S3TeZr4 (Pmm2, orthorhombic); HSE (remark: doubtful: the cell and its end members may not have kept one structure); energy of mixing from ZrTe and ZrS in the Pnma structure: 90.15 meV/atom